Calculations on MgHfIrPt (F-43m) with r²SCAN yield a wavelength (dip in reflectance) of 480 nm and a reflectance (dip in reflectance) of 31 %.
With r²SCAN, we obtain for Sc₇Ir₂Te₂ (Imm2) a wavelength (dip in reflectance) of 490 nm and a reflectance (dip in reflectance) of 35 %.
Calculations on Hf₄MoPd (P4/mmm) with r²SCAN yield a wavelength (dip in reflectance) of 580 nm and a reflectance (dip in reflectance) of 50 %.
Calculations on Sc₄SiAsTe₂ (P2/m) with r²SCAN yield a wavelength (dip in reflectance) of 500 nm and a reflectance (dip in reflectance) of 35 %.